Simulation summary

- BaGd2Se3 (P-3m1): PBEsol+SOC (remark: not the ground state) net magnetic moment μ 2.25 μ_B/atom
- MnMgSe2 (P-4m2, no. 115), under biaxial strain of +2% in the (001) plane: LDA net magnetic moment μ 1.25 μ_B/atom
- Ni2FeSb (Fm-3m, no. 225): GGA-PBEsol (remark: not the ground state) net magnetic moment μ 0.79 μ_B/atom
- Bi2Ni2ScCe (P-4m2, no. 115): GGA-PBEsol net magnetic moment μ 0.14 μ_B/atom
- Pt5CrP (P4/mmm, no. 123), FM spin arrangement: GGA-PBEsol net magnetic moment μ 0.46 μ_B/atom
- ZnFeMnMo (F-43m, no. 216): LDA net magnetic moment μ 0.18 μ_B/atom
- VS2 (Pa-3, no. 205), UUDD spin arrangement: TASK net magnetic moment μ 0.00 μ_B/atom
- SnCoMn (I4mm, no. 107): PBEsol+SOC net magnetic moment μ 1.52 μ_B/atom; vs expt.: SnCoMn (Ni2In type, P63/mmc): saturation moment per atom = 0.7 μB
- EuOBr (P4/nmm, no. 129), under uniaxial strain of +1.6% in the [001] direction: rev-vdW-DF2 net magnetic moment μ 2.00 μ_B/atom
- fluorite-type NpH2: TASK (remark: not the ground state) net magnetic moment μ 1.45 μ_B/atom
- Ga4Co4Fe4NbTa3 (P-43m, no. 215), under 4 GPa pressure: r²SCAN net magnetic moment μ 0.25 μ_B/atom
- TiSc2Ge (Cmcm, no. 63), at the lattice parameters of TiNb2Ge: r²SCAN net magnetic moment μ 0.85 μ_B/atom